r2SCAN+SOC gives aluminum at the germanium position (next to 4 Ir and 2 Pt) in Ir3PtGe4 (#6) (1 of 16 replaced) a DOS within ~0.4 eV of E_F of 0.373 states/eV per atom.
r²SCAN gives cadmium at the calcium position in tetragonal calcium disilicide (1 of 18 replaced) a DOS within ~0.4 eV of E_F of 0.280 states/eV per atom.
GGA-PBEsol gives ZrSc3N4 (#221) a DOS within ~0.4 eV of E_F of 0.148 states/eV per atom.
HSE06 gives HfTa3V8 (#156) a DOS within ~0.4 eV of E_F of 0.987 states/eV per atom.
r2SCAN+SOC gives scandium at the titanium position in Ti2NbAl9 (#139) (1 of 8 replaced) a DOS within ~0.4 eV of E_F of 0.349 states/eV per atom.
LDA predicts that Ba4Pt4Ga6SnPb (#1) has a DOS within ~0.4 eV of E_F of 0.517 states/eV per atom.
HSE06 gives W substituting for Nb in VNb2TaC4 (P4/mmm) (1 in 8) (remark: doubtful: the cells may differ in a second way, such as a distortion that only some of them made, so their differences needn't come from the stated change) a DOS within ~0.4 eV of E_F of 0.342 states/eV per atom.
GGA-PBEsol gives Ag substituting for Pd (next to 12 Pd) in WPd4 (R-3m) (1 in 28) a DOS within ~0.4 eV of E_F of 1.050 states/eV per atom.
GGA-PBEsol predicts that silver at the palladium position (site 1 of 5) in NbMnPd14 (#123) (1 of 28 replaced) has a DOS within ~0.4 eV of E_F of 0.997 states/eV per atom, a spin polarisation near the Fermi level of 0.26 %, a total spin magnetic moment of the cell of 8.837 μB and a largest single-site spin moment (m_max) of 3.844 μB.
LDA gives a neutral oxygen self-interstitial in CaMo2O4 (#63) (42 atoms per supercell) a DOS within ~0.4 eV of E_F of 0.289 states/eV per atom.
rMS-RPBEl predicts that a neutral Mg vacancy in Mg2NiCu3 (R-3m) (24-atom cell) has a DOS within ~0.4 eV of E_F of 0.426 states/eV per atom.
GGA-PBEsol gives Re substituting for Al (site 3 of 3) in WAl5 (P6322) (1 in 30) a DOS within ~0.4 eV of E_F of 0.291 states/eV per atom.
r2SCAN-L predicts that a neutral tellurium antisite on the tin site (site 3 of 3) in ZrSn3S7Te (#156) (36 atoms per supercell) has a DOS within ~0.4 eV of E_F of 0.193 states/eV per atom.
LDA predicts that a neutral Si vacancy (next to 2 Si, 2 Ti, 4 V and 3 Zr) in Zr3Ti3V4Si6 (Amm2) (32-atom cell) (remark: doubtful: the average over energy may be far from the value at the Fermi level itself, and can even change the other way) has a DOS within ~0.4 eV of E_F of 0.769 states/eV per atom.
r2SCAN+SOC predicts that Cd substituting for Ag in Ca2AgAl7 (P-4m2) (1 in 4) has a DOS within ~0.4 eV of E_F of 0.227 states/eV per atom.
r²SCAN predicts that bismuth at the silicon position in Sc2Rh5B2Si (#127) (1 of 4 replaced) has a DOS within ~0.4 eV of E_F of 0.249 states/eV per atom.
HSE06 predicts that NbW4Mo (#38) has a DOS within ~0.4 eV of E_F of 0.330 states/eV per atom.
HSE06 gives a neutral cobalt antisite on the ruthenium site (site 2 of 2) in Ru3CoNi2Al6 (#139) (24 atoms per supercell) a DOS within ~0.4 eV of E_F of 0.207 states/eV per atom.
OFR2 predicts that Al substituting for Nb (7-fold site) in Nb5Te4 (I4/m) (10% Al) has a DOS within ~0.4 eV of E_F of 0.456 states/eV per atom.
MS1 gives Pt5Al3 (#55) a DOS within ~0.4 eV of E_F of 0.287 states/eV per atom.
vdW-DF2 predicts that TiIrCoAl (#99) has a DOS within ~0.4 eV of E_F of 0.806 states/eV per atom.
rVV10 predicts that Hf substituting for Zr in ZrTaV2Ge2 (P4mm) (1 in 4) has a DOS within ~0.4 eV of E_F of 0.503 states/eV per atom.
r²SCAN predicts that hafnium at the scandium position in Mg2Sc2Ag3 (#166) (1 of 8 replaced) has a DOS within ~0.4 eV of E_F of 0.567 states/eV per atom.
GGA-PBEsol predicts that MnCoO4 (Imma) has a DOS within ~0.4 eV of E_F of 0.677 states/eV per atom, a spin polarisation near the Fermi level of -31.22 % and a largest single-site spin moment (m_max) of 2.495 μB.
WC gives MgHfRhGa (#216) a DOS within ~0.4 eV of E_F of 0.449 states/eV per atom.
r2SCAN+rVV10 gives VNiGa (#107) a DOS within ~0.4 eV of E_F of 0.680 states/eV per atom.
SCAN gives germanium at the aluminum position (next to 8 Al and 4 V) in TaVAl6 (#123) (16.7% Ge doping) a DOS within ~0.4 eV of E_F of 0.442 states/eV per atom.
HSE06 gives HfCo5 (#216) a DOS within ~0.4 eV of E_F of 0.617 states/eV per atom.
r2SCAN+rVV10 predicts that Ti2NbCo6Pt3 (#6) has a DOS within ~0.4 eV of E_F of 0.755 states/eV per atom.
BEEF-vdW gives BaRh2Zn (R3m) a DOS within ~0.4 eV of E_F of 0.864 states/eV per atom.
GGA-PBEsol gives lead at the silver position in Ag3AuSe2 (#155) (1 of 12 replaced) a DOS within ~0.4 eV of E_F of 0.173 states/eV per atom.
r²SCAN gives Mg4Ag2Cu (#166) a DOS within ~0.4 eV of E_F of 0.311 states/eV per atom.